Ca2(CO3)F2 (Pbcn)
functional: DFT (r2SCAN)
bulk modulus: 81 GPa

monoclinic Li3LuAt6 (C2/m, monoclinic)
functional: r²SCAN+rVV10
density: 6.80 g/cm³
energy above competing phases: 21 meV/atom

GdMgRuB6 (Pbam)
functional: DFT (r2SCAN)
shear modulus: 182 GPa
Young's modulus: 421 GPa

anti-CdCl2-type diyttrium carbide
functional: r²SCAN+D4
largest atomic moment: 0.02 μB
magnetisation: 0.05 T
size of the spin polarisation at Fermi level: 5 %

trigonal LaNiSbO6 (P312, trigonal)
functional: DFT (r2SCAN)
shear modulus: 60 GPa
Young's modulus: 160 GPa

rhombohedral Y5Bi4S (R-3m, rhombohedral)
functional: DFT (PBEsol)
formation energy: -1.16 eV/atom

rhombohedral Zn3InPSe3 (R3m, rhombohedral)
functional: DD-r²SCANH with spin-orbit coupling
excess of the least direct gap over the band gap by DD-r2SCANH: 0.00 eV

NaLa2Ga3GeAs4O2 (P3m1)
functional: hybrid DFT (HSE06)
volume: 22.2 Å³/atom

orthorhombic oxygen difluoride (OF2) (Aea2, orthorhombic)
functional: the Bethe-Salpeter equation for an X-ray absorption spectrum (on r²SCAN's bands)
cross-section at the first peak of the O K edge by the Bethe-Salpeter equation: 10.64 Mb

tetragonal BeGa2GeN4 (I-4, tetragonal), temperature: 300
functional: DFT (r2SCAN)
lattice thermal conductivity along c at 300 K by the Boltzmann equation in r2SCAN: 71.39 W/(m K)
rise in the lattice thermal conductivity in r2SCAN at 300 K with one isotope of each element: 14.2 %

monoclinic BONH2 (P2_1/c, monoclinic)
functional: HSE06+D3
volume: 8.3 Å³/atom

monoclinic Hf2ZrO6 (C2/m, monoclinic)
functional: r²SCAN0
calculated least direct gap: 7.53 eV
density: 6.95 g/cm³
energy above competing phases: 93 meV/atom